{"formula": "LaScAu4In2 intermetallic", "sg": "R-3m", "case": "Cd_Au center (14-fold site), 1 in every 16 substituted", "xc": "mBEEF", "density of states within about 0.4 eV of the Fermi level [states/eV per atom]": 0.423}
{"formula": "Ta2SbO7F", "sg": "Cmmm", "xc": "SCAN+rVV10", "volume [Å³ per atom]": 11.9}
{"formula": "Sr3Ca3Sn10 intermetallic", "sg": "C2", "xc": "SCAN+rVV10", "density of states within about 0.4 eV of the Fermi level [states/eV per atom]": 0.381}
{"formula": "Ag2In3 intermetallic", "sg": "P4/mbm", "case": "(100) face, d_slab = 11.2 Å", "xc": "GGA-PBEsol", "surface energy [J/m²]": 0.63}
{"formula": "MoNCl3", "sg": "P-1", "case": "neutral N vacancy (site 2 of 2), 40-atom cell", "xc": "PBEsol+DMFT", "largest lasting moment of a d shell in the paramagnet [μB]": 1.248, "largest instantaneous moment of a d shell [μB]": 1.967}
{"formula": "orthorhombic MgGeN2", "sg": "Pna21", "case": "Ga_Ge center, 1 in every 8 substituted", "xc": "r²SCAN", "lattice constant a [Å]": 5.517, "lattice constant b [Å]": 6.620, "lattice constant c [Å]": 5.175, "mean distance from the doped site to its 4 nearest neighbours [Å]": 1.933, "change in volume per atom [%]": 0.639}
{"formula": "lithium magnesium bromide (Li2MgBr4)", "sg": "Cmmm", "case": "Bi_Mg center, 1 in every 8 substituted", "xc": "r2SCAN+D3(BJ)-ATM", "net spin moment of the cell [μB]": 1}
{"formula": "beta-LiAlH4(001) slab", "case": "d_slab = 5.2 Å", "xc": "GGA-PBEsol", "ionization potential [eV]": 6.34}
{"formula": "ScMnRh6 intermetallic", "sg": "Pmmm", "xc": "r²SCAN", "density of states within about 0.4 eV of the Fermi level [states/eV per atom]": 0.984, "largest spin moment on one atom [μB]": 3.862}
{"formula": "Rb3SbF6", "sg": "R3", "case": "Sn substituting for Sb, 1 in 4", "xc": "HSE06", "remark": "doubtful: it includes the strain energy of another functional's geometry", "substitution energy [eV]": 0.18}
{"formula": "NaCl-type MgSe", "case": "Bi_Se center, 1 in every 27 substituted", "xc": "GGA-PBEsol", "net spin moment of the cell [μB]": 1, "largest spin moment on one atom [μB]": 0.288}
{"formula": "HfTi4W intermetallic", "sg": "Cmmm", "xc": "WC", "density of states within about 0.4 eV of the Fermi level [states/eV per atom]": 1.456, "energy of mixing from Ti5W and Hf5W in the Cmmm structure [meV/atom]": 8.394}
{"formula": "lithium iron oxide (LiFeO3)", "sg": "R-3", "xc": "HSE12s", "calculated widest gap near the Fermi level [eV]": 2.330, "calculated gap between filled and empty levels [eV]": 2.330, "largest spin moment on one atom [μB]": 3.171}
{"formula": "zirconium nickel gallium antimonide (Zr2Ni2GaSb)", "sg": "I-42d", "xc": "r²SCAN", "remark": "doubtful", "mean electron mass [electron masses]": 0.66}
{"formula": "palladium thallium fluoride (PdTl2F5)", "sg": "P4/mmm", "case": "F_i^0 center, 32-site supercell, all Δμ = 0 relative to the elemental phases", "xc": "SCAN+rVV10", "remark": "doubtful: it includes the strain energy of another functional's geometry", "defect formation energy [eV]": -2.21}
{"formula": "Ag2Al3 intermetallic", "sg": "R-3m", "xc": "WC", "density of states within about 0.2 eV of the Fermi level [states/eV per atom]": 0.348}